Calculated properties

HSE06, with the interface's dipole by r2SCAN run on Gd2MgHfO6 (P21/c), partner: GaAs(110) finished: barrier for electrons from GaAs(110) by HSE06, with the interface's dipole by r2SCAN = 2.46 eV, barrier for holes from GaAs(110) by HSE06, with the interface's dipole by r2SCAN = 2.52 eV